VWTaC3 [P3m1], Sn substituting for V, 1 in 4 by WC -> density of states within about 0.4 eV of the Fermi level 0.456 states/eV per atom
ScPdAg [Cmcm], neutral Sc vacancy, 36-atom cell by PBEsol -> density of states within about 0.4 eV of the Fermi level 0.468 states/eV per atom